{"compound": "Fe2CoPd", "space_group": "No. 63", "system": "(001) surface plane, 8.1 Å slab", "method": "optB88-vdW", "net magnetic moment μ [μ_B/atom]": 2.0}
{"compound": "VTaO4", "space_group": "No. 22", "method": "vdW-DF-cx", "net magnetic moment μ [μ_B/atom]": 0.3}
{"compound": "Fe2AlGaF10", "space_group": "No. 12", "method": "r²SCAN", "net magnetic moment μ [μ_B/atom]": 0.6}
{"compound": "cerium monotelluride (CeTe)", "system": "(001)-oriented film, about 12 Å thick, with sulfur in place of the outermost tellurium", "method": "GGA-PBEsol", "net magnetic moment μ [μ_B/atom]": 0.6}